Simulation summary

amorphous phase of In-Ga-Zn-O with 1:1:2 cation stoichiometry, O atom (bonded to 1 In, 1 Ga and 1 Zn; 2.72 Å from the defect) at an O vacancy holding one H (charge -1; as H on metal; the missing O was bonded to 1 Ga and 2 Zn; nearest metals Zn at 1.6 Å, Ga at 1.7 Å, Zn at 2.1 Å, Zn at 3.2 Å and Ga at 3.3 Å)
functional: LAK on r²SCAN geometries
remark: such values missed their lab check; a learned potential made the glass; it may ionize in a larger cell; metals trap two of the electrons, and in HSE06 such forms are almost never as stable as charge +1
¹⁷O C_Q: 5.50 MHz